Computed values

We ran PET-MAD-S 1.6 (machine-learned potential) on the (100) surface of Rh2SnTi (I4/mmm, no. 139) (8.2 Å film) and found that its specific surface energy is 1.84 J/m².

When the (001) surface of NiGe4 (P4/nbm) (10.4 Å film) is calculated with WC (remark: doubtful: it includes the strain energy of another functional's geometry), the specific surface energy is 0.66 J/m².

When the (001) surface of YMoN3 (C2/c) (11.5 Å film) is calculated with r2SCAN meta-GGA, the specific surface energy is 1.58 J/m².

We ran SevenNet-l3i5 (machine-learned potential) on the (010) surface of AsGa3In2Sb4 (Imm2, no. 44) (4.4 Å film) and found that its specific surface energy is 0.35 J/m².

We ran r²SCAN+rVV10 on the (10-10) surface of HfNi3Ge2 (P63/mmc) (7.0 Å film) (remark: doubtful: it includes the strain energy of another functional's geometry) and found that its specific surface energy is 2.04 J/m².

We ran r²SCAN+D3(BJ)-ATM on the (100) surface of CdSnO3 (Pnma) (5.6 Å film) and found that its specific surface energy is 1.40 J/m².

When the (110) surface of Ag8In3 (C2/m, no. 12) (3.7 Å film) is calculated with HSE06 hybrid DFT (remark: doubtful: it includes the strain energy of another functional's geometry), the specific surface energy is 0.82 J/m².

We ran HSE06 hybrid DFT on the (100) surface of B4Sc (P4/mbm, no. 127) (13.8 Å film) (remark: doubtful: it includes the strain energy of another functional's geometry) and found that its specific surface energy is 2.64 J/m².

We ran HSE06 hybrid DFT on the (110) surface of Ag2Au6Ge (Cmmm, no. 65) (13.8 Å film) (remark: doubtful: it includes the strain energy of another functional's geometry) and found that its specific surface energy is 0.79 J/m².

We ran vdW-DF on the (100) surface of IrY8Zn2 (C2/m, no. 12) (8.4 Å film) (remark: doubtful: it includes the strain energy of another functional's geometry) and found that its specific surface energy is 1.28 J/m².

We ran HSE06 hybrid DFT on the (110) surface of GaNiV (I4mm, no. 107) (15.1 Å film) (remark: doubtful: it includes the strain energy of another functional's geometry) and found that its specific surface energy is 1.92 J/m².

When the (001) surface of AgInTi (C2/m, no. 12) (9.6 Å film) is calculated with SevenNet-l3i5 (machine-learned potential) (remark: doubtful: a label or description may not fit the structure that was computed), the specific surface energy is 0.82 J/m².